Simulation summary

1. am-InGaZnO4, O atom (bonded to 3 In and 1 Zn; 3.51 Å from the defect) at an O vacancy holding two H (charge 0; as two H on metals; the missing O was bonded to 1 In and 2 Ga; nearest metals Ga at 2.0 Å, Ga at 2.0 Å, In at 2.4 Å, Zn at 2.9 Å and Zn at 3.0 Å): r2SCAN (remark: such values missed their lab check; a learned potential made the glass) ¹⁷O NMR quadrupolar coupling parameter C_Q -3.04 MHz, electric field gradient asymmetry parameter 0.52
2. amorphous mixed oxide of indium, gallium and zinc in the atomic proportions 10:1:1, O atom (bonded to 3 In; 3.25 Å from the defect) at an O vacancy (charge 0; the missing O was bonded to 2 In and 1 Ga; nearest metals Ga at 1.8 Å, In at 2.1 Å, In at 2.6 Å, In at 3.1 Å and In at 3.2 Å): LAK on r²SCAN geometries (remark: such values missed their lab check; a learned potential made the glass; it may ionize in a larger cell) ¹⁷O NMR quadrupolar coupling parameter C_Q 3.34 MHz
3. amorphous mixed oxide of indium, gallium and zinc in the atomic proportions 2:2:1, O atom (bonded to 3 Ga; 2.68 Å from the defect) at interstitial H (charge -1; as H on metal; nearest metals Ga at 1.8 Å, In at 2.0 Å, In at 2.7 Å, In at 3.0 Å and Ga at 3.0 Å): r2SCAN (remark: such values missed their lab check; a learned potential made the glass; usually not the lowest form at this charge) ¹⁷O NMR quadrupolar coupling parameter C_Q 5.67 MHz, electric field gradient asymmetry parameter 0.41
4. amorphous In-Ga-Zn oxide (In:Ga:Zn = 1:3:2), O atom (bonded to 2 Ga and 2 Zn at 1.94 to 2.10 Å), defect-free, quenched sample 3: LAK on r²SCAN geometries (remark: such values missed their lab check; a learned potential made the glass) ¹⁷O NMR quadrupolar coupling parameter C_Q 2.98 MHz
5. amorphous mixed oxide of indium, gallium and zinc in the atomic proportions 5:1:3, O atom (bonded to 3 In and 1 Zn; 2.84 Å from the defect) at an O vacancy holding two H (charge 0; as two H on metals; the missing O was bonded to 2 In and 1 Zn; nearest metals In at 2.1 Å, In at 2.1 Å, Zn at 2.2 Å, In at 3.2 Å and Zn at 3.2 Å): HSE06 on r²SCAN geometries (remark: such values missed their lab check; a learned potential made the glass) ¹⁷O NMR quadrupolar coupling parameter C_Q -2.33 MHz
6. amorphous In-Ga-Zn oxide (In:Ga:Zn = 2:1:2), O atom (bonded to 2 In and 2 Zn; 3.17 Å from the defect) at an O vacancy holding one H (charge +1; as H on metal; the missing O was bonded to 2 In and 2 Zn; nearest metals Zn at 1.8 Å, Zn at 1.9 Å, In at 2.2 Å, In at 2.6 Å and Ga at 3.4 Å): HSE06 on r²SCAN geometries (remark: such values missed their lab check; a learned potential made the glass) ¹⁷O NMR quadrupolar coupling parameter C_Q 1.99 MHz
7. amorphous gallium zinc oxide with an atomic Ga:Zn ratio of 5:1, O atom (bonded to 3 Ga at 1.84 to 1.96 Å), defect-free quenched configuration #1: HSE06 on r²SCAN geometries (remark: such values missed their lab check; a learned potential made the glass) ¹⁷O NMR quadrupolar coupling parameter C_Q 5.80 MHz
8. amorphous mixed oxide of indium, gallium and zinc in the atomic proportions 4:1:1, O atom (bonded to 2 In, 1 Ga and 1 Zn; 2.70 Å from the defect) at an O vacancy (charge +2; the missing O was bonded to 3 In and 1 Ga; nearest metals In at 2.2 Å, In at 2.3 Å, In at 2.4 Å, Ga at 2.4 Å and In at 3.1 Å): HSE06 on r²SCAN geometries (remark: such values missed their lab check; a learned potential made the glass) ¹⁷O NMR quadrupolar coupling parameter C_Q -2.47 MHz
9. amorphous In-Ga-Zn oxide (In:Ga:Zn = 1:1:4), O atom (bonded to 2 In and 2 Zn; 2.64 Å from the defect) at interstitial H (charge +1; as a hydroxyl; nearest metals Zn at 2.5 Å, In at 2.6 Å, Ga at 2.7 Å, In at 2.8 Å and Zn at 2.9 Å): LAK on r²SCAN geometries (remark: such values missed their lab check; a learned potential made the glass) ¹⁷O NMR quadrupolar coupling parameter C_Q 3.56 MHz
10. amorphous mixed oxide of indium, gallium and zinc in the atomic proportions 3:1:2, O atom (bonded to 2 In and 1 Ga; 2.91 Å from the defect) at an O vacancy holding one H (charge -1; as H on metal; the missing O was bonded to 4 In; nearest metals In at 1.9 Å, In at 2.0 Å, In at 2.3 Å, In at 2.3 Å and Ga at 3.5 Å): r2SCAN (remark: such values missed their lab check; a learned potential made the glass; metals trap two of the electrons, and in HSE06 such forms are almost never as stable as charge +1) ¹⁷O NMR quadrupolar coupling parameter C_Q 5.36 MHz, electric field gradient asymmetry parameter 0.38
11. amorphous indium gallium oxide with an atomic In:Ga ratio of 1:1, O atom (bonded to 2 In and 1 Ga at 1.85 to 2.12 Å), defect-free quenched configuration #3: r2SCAN (remark: such values missed their lab check; a learned potential made the glass) ¹⁷O NMR quadrupolar coupling parameter C_Q 6.12 MHz, electric field gradient asymmetry parameter 0.34
12. amorphous mixed oxide of indium, gallium and zinc in the atomic proportions 2:1:1, O atom (bonded to 4 In; 3.12 Å from the defect) at an O vacancy (charge 0; the missing O was bonded to 2 In and 1 Ga; nearest metals In at 1.6 Å, In at 1.8 Å, In at 2.7 Å, Ga at 2.8 Å and Ga at 3.4 Å): HSE06 on r²SCAN geometries (remark: such values missed their lab check; a learned potential made the glass) ¹⁷O NMR quadrupolar coupling parameter C_Q 1.88 MHz
13. amorphous mixed oxide of indium, gallium and zinc in the atomic proportions 1:1:2, O atom (bonded to 1 In and 3 Zn at 1.92 to 2.29 Å) (the higher in coupling of 2 such), defect-free quenched configuration #6: LAK on r²SCAN geometries (remark: such values missed their lab check; a learned potential made the glass) ¹⁷O NMR quadrupolar coupling parameter C_Q 3.21 MHz